Computed values

With r2SCAN+rVV10, we obtain for a surface Ga atom (bonded to 3 O, and to F of the adsorbate; 1.1 Å below the adsorbate-free surface's top heavy atom) beside intact adsorbed MoF6 on bare amorphous InGaZnO4 (coverage 0.86 per nm²) (remark: one small patch, and a learned potential made the glass; partly dissociated, with a bond stretched by over 18%; a bond of the surface opens) a shortest Ga–O bond length of 1.79 Å, a length of the longest gallium–oxygen bond of 1.88 Å and a surface–adsorbate Ga–F bond length of 1.83 Å.